First-principles data

DFT-PBEsol predicts that CaCdAsBr [P-6m2, hexagonal] (remark: without LO-TO splitting) has an ω_max(Γ) of 227 cm⁻¹.